DFT results

rev-vdW-DF2 predicts that CaIrSn2 (Cmcm) has a heat of formation of -0.5 eV per atom.
r2SCAN gives Ta2NiOs3Rh2 (P4mm) a heat of formation of -0.4 eV per atom.
r²SCAN+rVV10 gives ordered Cd0.25Zn0.75O (Pmn21) a D_calc of 6.09 g/cm^3, an energy above the convex hull of competing phases of 32 meV per atom and a cohesion energy of 3.74 eV per atom.
r2SCAN predicts that the (110) surface plane of chalcopyrite ZnSiSb2 has a surface energy γ of 0.6 J/m2.
r2SCAN predicts that La2FePd6 (Fm-3m) has a D_calc of 9.43 g/cm^3, an energy above the convex hull of competing phases of 81 meV per atom, a cohesion energy of 4.77 eV per atom and an electronic density of states at the Fermi level N(E_F) of 0.30 per eV per atom.
r2SCAN gives Ca2PdO3 (Immm) a V/N of 13 Å³/atom.
r2SCAN gives Ti6PdAu (Pm-3) a largest atomic magnetic moment of 0.31 μ_B, a volume magnetization μ_0M of 0.00 T, an abs(P(E_F)) of 0.00 % and a lowest energy among non-FM spin configurations, referenced to FM of -7 meV per magnetic atom.
r2SCAN predicts that the (015) surface plane of U3Rh4P4 (Immm) has a vacuum work function of 3.7 eV.
r2SCAN gives Y2Zr3N4 (R-3m) a D_calc of 6.39 g/cm^3, an energy above the convex hull of competing phases of 93 meV per atom, a cohesion energy of 6.62 eV per atom and an electronic density of states at the Fermi level N(E_F) of 0.30 per eV per atom.
r2SCAN gives the (110) surface plane of Zr4Ni5Sn4 (P-43m) a surface energy γ of 1.8 J/m2.
r2SCAN gives NaLaO(SO4) (P21/c) a stabilisation energy of the self-trapped hole relative to the delocalised hole of 0.88 eV and a self-trapped hole (STH) level above E_v of 2.07 eV.
r²SCAN+rVV10 predicts that Cs2CuInBi2 (Ibam) has a magnetic moment per atom of 0.0 μ_B/atom.
r2SCAN gives ordered In1.0625Al0.9375O3 (P-1) a heat of formation of -2.5 eV per atom.
r2SCAN gives TaMoB2 (P21/m) a heat of formation of -0.7 eV per atom.
r²SCAN+rVV10 predicts that Hf2Pt2SnGe (P-4m2) has a magnetic moment per atom of 0.0 μ_B/atom.
HSE06 gives ordered Mg0.5Zn0.5Te (R3m) a calculated energy band gap of 2.3 eV.
r2SCAN predicts that marcasite-type NiSe2 (Pnnm) has a largest atomic magnetic moment of 1.18 μ_B, a volume magnetization μ_0M of 0.00 T and a lowest energy among non-FM spin configurations, referenced to FM of -142 meV per magnetic atom.
r2SCAN gives KTi10O2N9 (R-3m) a D_calc of 5.13 g/cm^3, an energy above the convex hull of competing phases of 14 meV per atom, a cohesion energy of 6.44 eV per atom and an electronic density of states at the Fermi level N(E_F) of 0.38 per eV per atom.
r2SCAN predicts that ordered Ga0.5Al1.5O3 (P-1) has a shear modulus of 104 GPa and a Young modulus of 266 GPa.
r2SCAN gives TiNb3Se2 (C2/m) a magnetic moment per atom of 0.0 μ_B/atom.
r2SCAN predicts that CsTa12Ge3C6Se6 (P-62m) has a D_calc of 9.88 g/cm^3, an energy above the convex hull of competing phases of -8 meV per atom, a cohesion energy of 6.81 eV per atom and an electronic density of states at the Fermi level N(E_F) of 0.26 per eV per atom.
r²SCANh gives Y3FeO6 (Cmc21) a heat of formation of -3.4 eV per atom.
BEEF-vdW, on RPBE's structures gives the (0001) surface plane of Nb3P2N2 (P-6m2) (slab: large) a CO adsorption energy (BEEF-vdW) of -1.15 eV.
HSE06 gives Ba2AgAsS (P63/mmc) a calculated energy band gap of 1.0 eV.
In the lab, CsBiS2 (P21/c) shows a band gap of 1.43 eV (β, CsSbS2 type). HSE06 gives beta-CsBiS2 (P21/c) a calculated minimum direct band gap of 2.50 eV and a calculated band gap in the presence of spin-orbit coupling of 2.10 eV.
HSE06 gives TlNiAlBr6 (P-1) a calculated minimum direct band gap of 3.64 eV and a calculated band gap in the presence of spin-orbit coupling of 3.04 eV.
r²SCAN+rVV10 gives Cs2TlBiSe3 (P213) an average surface energy of the equilibrium crystal shape of 0.28 J/m2, a surface area fraction of the dominant form on the equilibrium crystal shape of 49 %, a flatness of the equilibrium crystal shape of 1, an elongation ratio of the Wulff shape of 1, an equilibrium morphology sphericity of 0.94 and a 5 nm particle formation energy of -0.831 eV per atom.
r2SCAN gives Ca2ZrO3 (P63/mmc) a shear modulus of 105 GPa and a Young modulus of 257 GPa.
r2SCAN predicts that SrV2O4 (Pmmn) has a largest atomic magnetic moment of 1.41 μ_B, a volume magnetization μ_0M of 0.00 T and a lowest energy among non-FM spin configurations, referenced to FM of -57 meV per magnetic atom.
r2SCAN predicts that the (11-21) surface plane of SrPt3Al2 (P6/mmm) has a surface energy γ of 1.4 J/m2.
the Bethe-Salpeter equation (on r²SCAN's bands) gives quartz-type gallium arsenate (gap: G0W0) a S_1 exciton binding energy (BSE) of 0.822 eV, an energy of the first non-dark singlet exciton relative to the lowest singlet of 0.000 meV and an E(S_1) − E(T_1) of 345.8 meV.
r2SCAN predicts that PtBe (P4/mmm) has a magnetic moment per atom of 0.0 μ_B/atom.